Simulation summary

When TaRuNiCo (Pmmm, no. 47) is calculated with PET-OMat-S (machine-learned potential), the atomic volume is 13.1 Å3/atom.
We ran MACE-MPA-0 (machine-learned potential) on TaMo3N4 (P-3m1) and found that its lowest q = 0 optical phonon frequency ν$_{opt}$ (minus sign if imaginary) is 91.29 cm-1.
We ran PET-MAD-S 1.6 (machine-learned potential) on a sheet of NbSe2 (-1.2% biaxial strain in its plane) (remark: without LO-TO splitting) and found that its ω$_{max}$(Γ) is 279 cm-1.
When ZrO2 (P42/nmc) (-1.2% biaxial strain in the (001) plane) is calculated with DFT (PBEsol), the strain along the (001) plane normal is 0.550 %.
When TeSe$_{5}$ (P1, no. 1) (-1% axial strain in the [001] direction) is calculated with DFT (PBEsol), the strain-induced change in total energy is 0.515 meV per atom and the uniaxial stress σ (positive in tension) is -0.617 GPa.
When Ba$_{2}$SnPbO$_{6}$ (P4/mmm, no. 123) (under biaxial strain of -2% in the (100) plane) is calculated with DFT (PBEsol) (remark: doubtful), the density of states within about 0.2 eV of the Fermi energy is 0.026 states/eV per atom.
When CdI2-type HfS$_{2}$ ((0001) in-plane biaxial strain of -1.5%, no out-of-plane cell relaxation) is calculated with PBE+D3(BJ), the static relative permittivity is 31.1. As measured, unstrained HfS2 (CdI2 type, P-3m1) has a static permittivity of 20.5 (in the basal plane, 298 K, infrared reflectance).
When BeCd4Zn3O8 (Pm) is calculated with r2SCAN+D4 (remark: doubtful: it includes the strain energy of another functional's geometry), the formation energy from the elements is -1.50 eV atom⁻¹.
We ran DFT (PBE) on an ultrathin sheet of Bi$_{2}$Sb$_{2}$Te$_{3}$Se$_{3}$ (+0.8% equibiaxial in-plane strain) and found that its calculated lowest direct bandgap is 0.775 eV.
When AgInI$_{4}$ (R$\bar{3}$m, no. 166) is calculated with MACE-MPA-0 (machine-learned potential) (remark: doubtful: it includes the strain energy of another functional's geometry), the formation energy from the elements is -0.41 eV atom⁻¹.
When CaCdF4 (P4/mmm) (+1.6% biaxial strain in the (100) plane) is calculated with MS2, the calculated bandgap is 4.26 eV.
When Cd$_{2}$AsI (P$\bar{6}$m2, no. 187) (under 0.5 GPa) is calculated with DFT (PBEsol), the calculated bandgap is 0.00 eV.